Calculated properties

Q: What does DFT (r2SCAN) give for In3La2Y2 (Cmmm)?
A: The La 5d orbital occupancy per atom is 2.2, the occupied La 5d band center relative to the Fermi level is -1.13 eV, the La 4f orbital occupancy per atom is 0.1, the occupied La 4f band center relative to the Fermi level is -0.86 eV, the Y 4d orbital occupancy per atom is 2.1 and the occupied Y 4d band center relative to the Fermi level is -1.85 eV.

Q: What does r2SCAN+U give for Ce2F12Rb5 (C2/m)?
A: The ΔEf is -3.6 eV per atom.

Q: What does r2SCAN shifted to the HSE06 gap give for Ba6OS15Ti5 (C2221)?
A: The index of refraction along a at a wavelength of 589 nm is 3.10, the refractive index nb at 589 nm is 3.49 and the refractive index nc at 589 nm is 3.48.

Task: estimate the r2SCAN+rVV10 shifted to the HSE06 gap result for C9H21O4P (P63).
Answer: direct absorption onset at α = 1 μm⁻¹ 7.33 eV, calculated offset of the absorption onset above the band gap 0.17 eV, direct absorption onset at α = 10 μm⁻¹ 7.72 eV, 589 nm absorption coefficient due to k-conserving transitions 0.00 per μm and theoretical maximum power conversion efficiency of a 0.5 μm thick solar cell from direct absorption 0.0 %